First-principles data

BiMnO<sub>5</sub>P in P-1 by r2SCAN+U -> G 33.3 GPa, Young's modulus of elasticity 85.9 GPa
MgKHF<sub>2</sub> in P-3m1 by r2SCAN+rVV10 -> G 46 GPa, Young's modulus of elasticity 111 GPa
Mg<sub>2</sub>Si<sub>5</sub>N<sub>8</sub> in Cc by r2SCAN -> G 112 GPa, Young's modulus of elasticity 274 GPa
Li2CuVS4 in P-42m, No. 111 by r2SCAN -> G 10 GPa, Young's modulus of elasticity 25 GPa
CdZnSb4 in P41 by r2SCAN+rVV10 -> G 20 GPa, Young's modulus of elasticity 52 GPa
Sc<sub>3</sub>Tb<sub>4</sub>Se<sub>7</sub> in R-3m by r2SCAN -> G 39 GPa, Young's modulus of elasticity 101 GPa
hollandite titanium dioxide by r2SCAN -> G 42 GPa, Young's modulus of elasticity 111 GPa; vs measured: TiO2 (rutile, P42/mnm): shear modulus = 109.48 GPa (single crystal, 298 K, Hill average from single-crystal constants, Brillouin scattering), Young's modulus = 283 GPa (ceramic)
In<sub>3</sub>AuCs<sub>2</sub>Te<sub>6</sub> in C2/c by r2SCAN+rVV10 -> G 7 GPa, Young's modulus of elasticity 20 GPa
KSbO<sub>3</sub> (potassium metaantimonate) in R-3 by r2SCAN -> G 37 GPa, Young's modulus of elasticity 95 GPa
TaHf<sub>3</sub>C<sub>2</sub>N<sub>2</sub> in R-3m by r2SCAN -> G 195 GPa, Young's modulus of elasticity 475 GPa
SnPtCe in F-43m by r2SCAN -> G 38 GPa, Young's modulus of elasticity 101 GPa
InLuO<sub>3</sub> in R-3 by r2SCAN -> G 69 GPa, Young's modulus of elasticity 182 GPa
CdMg<sub>2</sub>As<sub>2</sub> in P3m1 by r2SCAN+rVV10 -> G 26 GPa, Young's modulus of elasticity 68 GPa
WTi<sub>3</sub>C<sub>4</sub> in P6<sub>3</sub>/mmc by r2SCAN -> G 218 GPa, Young's modulus of elasticity 526 GPa
BaCa2Zn4ON4 in R-3m by r2SCAN -> G 80 GPa, Young's modulus of elasticity 196 GPa
ordered YTe<sub>0.5</sub>Se<sub>0.5</sub> in R-3m by r2SCAN+rVV10 -> G 33 GPa, Young's modulus of elasticity 86 GPa
La2NiTiO6 in P-1 by r2SCAN -> G 79 GPa, Young's modulus of elasticity 204 GPa
Hf2BAs in P63/mmc by r2SCAN -> G 98 GPa, Young's modulus of elasticity 243 GPa
CeBaAs<sub>2</sub> in R-3m by r2SCAN+rVV10 -> G 32 GPa, Young's modulus of elasticity 81 GPa
Al<sub>3</sub>SiS<sub>6</sub> in P-6 by r2SCAN -> G 19 GPa, Young's modulus of elasticity 47 GPa
Ta<sub>7</sub>Cu<sub>3</sub>O<sub>19</sub> in P6<sub>3</sub>/m by r2SCAN+rVV10 -> G 48 GPa, Young's modulus of elasticity 133 GPa
W<sub>2</sub>Zn<sub>3</sub>Pb<sub>2</sub>SrO<sub>12</sub> in I4<sub>1</sub>/acd by r2SCAN+U -> G 54 GPa, Young's modulus of elasticity 142 GPa
GaAl4 in P-3m1 by r2SCAN -> G 32 GPa, Young's modulus of elasticity 85 GPa
Zn<sub>9</sub>Pd<sub>8</sub> in Immm by r2SCAN -> G 56 GPa, Young's modulus of elasticity 150 GPa
Rh3Sn2Bi in P6/mmm by r2SCAN -> G 71 GPa, Young's modulus of elasticity 183 GPa
YLuRbSbO<sub>6</sub> in C2 by r2SCAN -> G 36 GPa, Young's modulus of elasticity 92 GPa
InMg<sub>2</sub>N in P6<sub>3</sub>/mmc by r2SCAN -> G 23 GPa, Young's modulus of elasticity 61 GPa
TaVSi4 in P6422 by r2SCAN -> G 154 GPa, Young's modulus of elasticity 364 GPa
InBiSe<sub>3</sub> in R3m by r2SCAN+rVV10 -> G 15 GPa, Young's modulus of elasticity 39 GPa
ZrYO<sub>3</sub> in C2 by r2SCAN -> G 81 GPa, Young's modulus of elasticity 209 GPa
Nb<sub>2</sub>Zr in P6<sub>3</sub>/mmc by r2SCAN+D4 -> G 31 GPa, Young's modulus of elasticity 87 GPa
RhNb<sub>12</sub>Ge<sub>3</sub> in Fm-3 by r2SCAN -> G 85 GPa, Young's modulus of elasticity 222 GPa